1. CaSc3AsSe3 (space group Pm-3m): r2SCAN calculated density 4.69 g/cm3, formation energy with respect to competing phases 70 meV atom⁻¹, atomisation energy per atom 4.93 eV atom⁻¹, N(E_F) 0.42 per eV per atom
2. Mg3K2SiP4 (space group #72): r2SCAN calculated density 2.07 g/cm3, formation energy with respect to competing phases 8 meV atom⁻¹, atomisation energy per atom 3.22 eV atom⁻¹
3. wadeite-type TiRb2Si3O9: r2SCAN calculated density 3.60 g/cm3, formation energy with respect to competing phases -36 meV atom⁻¹, atomisation energy per atom 6.02 eV atom⁻¹
4. Li2BaMgP2O8 (space group #147): r2SCAN calculated density 3.91 g/cm3, formation energy with respect to competing phases 0 meV atom⁻¹, atomisation energy per atom 5.44 eV atom⁻¹
5. Ta3LaSr2O11 (space group #71): r2SCAN calculated density 7.04 g/cm3, formation energy with respect to competing phases 24 meV atom⁻¹, atomisation energy per atom 7.06 eV atom⁻¹
6. RuMn4Ge (space group #65): r2SCAN calculated density 7.68 g/cm3, formation energy with respect to competing phases 54 meV atom⁻¹, atomisation energy per atom 3.98 eV atom⁻¹, N(E_F) 0.60 per eV per atom
7. SrCaC2O6 (space group #26): r2SCAN calculated density 3.34 g/cm3, formation energy with respect to competing phases 3 meV atom⁻¹, atomisation energy per atom 6.04 eV atom⁻¹
8. Al5NiFe (space group #38): r2SCAN calculated density 4.31 g/cm3, formation energy with respect to competing phases 44 meV atom⁻¹, atomisation energy per atom 4.22 eV atom⁻¹, N(E_F) 0.19 per eV per atom
9. MgZn3O4 (space group Pmn21): r2SCAN calculated density 5.00 g/cm3, formation energy with respect to competing phases 24 meV atom⁻¹, atomisation energy per atom 4.13 eV atom⁻¹
10. Cd5Se4S (space group #82): r2SCAN calculated density 5.39 g/cm3, formation energy with respect to competing phases 3 meV atom⁻¹, atomisation energy per atom 2.61 eV atom⁻¹
11. Cs3MoF6 (space group Fm-3m): r²SCAN+U calculated density 4.45 g/cm3, formation energy with respect to competing phases -19 meV atom⁻¹
12. MoAl4 (space group Cmmm): r2SCAN calculated density 3.87 g/cm3, formation energy with respect to competing phases 422 meV atom⁻¹, atomisation energy per atom 3.88 eV atom⁻¹, N(E_F) 0.65 per eV per atom; vs experiment: MoAl4 (Cm): density = 4.287 g/cm³ (X-ray)
13. LuBi2O4Br (space group P4/mmm): r²SCAN+rVV10 calculated density 9.11 g/cm3, formation energy with respect to competing phases -59 meV atom⁻¹, atomisation energy per atom 5.03 eV atom⁻¹
14. CsNa2AsO4 (space group I-42m): r2SCAN calculated density 3.94 g/cm3, formation energy with respect to competing phases 29 meV atom⁻¹, atomisation energy per atom 3.98 eV atom⁻¹
15. GaSr3Ge3 (space group #12): r2SCAN calculated density 4.87 g/cm3, formation energy with respect to competing phases 52 meV atom⁻¹, atomisation energy per atom 3.47 eV atom⁻¹, N(E_F) 0.23 per eV per atom
16. B2 FeV: r2SCAN calculated density 7.02 g/cm3, formation energy with respect to competing phases 54 meV atom⁻¹, atomisation energy per atom 4.71 eV atom⁻¹, N(E_F) 0.80 per eV per atom
17. chalcopyrite BeSiAs2: r²SCAN+rVV10 calculated density 4.13 g/cm3, formation energy with respect to competing phases -118 meV atom⁻¹, atomisation energy per atom 4.00 eV atom⁻¹
18. Li2NiTi4O20P4 (space group #2): r²SCAN+U calculated density 3.44 g/cm3, formation energy with respect to competing phases 7 meV atom⁻¹
19. Sr2MnTaO6 (space group C2/m): r²SCAN+U calculated density 6.73 g/cm3, formation energy with respect to competing phases -23 meV atom⁻¹
20. Cu5Au6In (space group P2/m): r2SCAN calculated density 14.57 g/cm3, formation energy with respect to competing phases 27 meV atom⁻¹, atomisation energy per atom 3.60 eV atom⁻¹, N(E_F) 0.29 per eV per atom
21. tetragonal InAgS2: r2SCAN calculated density 4.84 g/cm3, formation energy with respect to competing phases -31 meV atom⁻¹, atomisation energy per atom 3.37 eV atom⁻¹; vs experiment: density = 5 g/cm³ (chalcopyrite, X-ray)
22. SnZr2Y (space group #225): r²SCAN+rVV10 calculated density 6.95 g/cm3, formation energy with respect to competing phases 415 meV atom⁻¹, atomisation energy per atom 5.06 eV atom⁻¹, N(E_F) 1.15 per eV per atom
23. La4O4Se2S (space group #38): r2SCAN calculated density 5.90 g/cm3, formation energy with respect to competing phases 2 meV atom⁻¹, atomisation energy per atom 6.33 eV atom⁻¹
24. orthorhombic MgSiN2 (space group Pna21): r2SCAN calculated density 3.15 g/cm3, formation energy with respect to competing phases -183 meV atom⁻¹, atomisation energy per atom 5.36 eV atom⁻¹; vs experiment: density = 3140 kg/m³ (ceramic, 300 K)
25. In3GaP4 (space group P-43m): r2SCAN calculated density 4.60 g/cm3, formation energy with respect to competing phases 19 meV atom⁻¹, atomisation energy per atom 3.34 eV atom⁻¹
26. Sc2GeTe4 (space group R-3m): vdW-DF3-opt2 calculated density 5.56 g/cm3, formation energy with respect to competing phases 59 meV atom⁻¹
27. Ba2AsI (space group #166): r²SCAN+rVV10 calculated density 4.80 g/cm3, formation energy with respect to competing phases -69 meV atom⁻¹, atomisation energy per atom 4.00 eV atom⁻¹
28. Cu2Sb-type AlMnGe: r2SCAN calculated density 5.77 g/cm3, formation energy with respect to competing phases 19 meV atom⁻¹, atomisation energy per atom 3.76 eV atom⁻¹, N(E_F) 0.31 per eV per atom; vs experiment: density = 5.65 g/cm³ (tetragonal)
29. AlNi7 (space group #139): PBEsol calculated density 8.56 g/cm3, formation energy with respect to competing phases 8 meV atom⁻¹, N(E_F) 1.36 per eV per atom
30. Zr4GaC2 (space group P63/mmc): r2SCAN calculated density 6.34 g/cm3, formation energy with respect to competing phases 78 meV atom⁻¹, atomisation energy per atom 6.61 eV atom⁻¹, N(E_F) 0.31 per eV per atom
31. Ga3CoY4 (space group #25): r2SCAN calculated density 5.59 g/cm3, formation energy with respect to competing phases 69 meV atom⁻¹, atomisation energy per atom 4.26 eV atom⁻¹, N(E_F) 0.64 per eV per atom
32. In2Te5 (space group #12): r²SCAN+rVV10 calculated density 5.94 g/cm3, formation energy with respect to competing phases -6 meV atom⁻¹, atomisation energy per atom 2.85 eV atom⁻¹